Calculated properties

CCHCHC(C)O adsorbate on Rh(211) | rev-vdW-DF2 | shortest C–Rh bond length between adsorbate and surface 1.99 Å | shortest O–Rh bond length between adsorbate and surface 2.06 Å | longest intra-adsorbate C-C bond length 1.47 Å | d_max(C-H) within the adsorbate 1.10 Å | adsorbate C–O bond length 1.32 Å